| Formula | Space group | Functional | Calculated least direct gap [eV] |
|---|---|---|---|
| MgZn$_{2}$Be$_{2}$Te$_{5}$ | Pna2$_{1}$ | r2SCAN+rVV10 | 2.45 |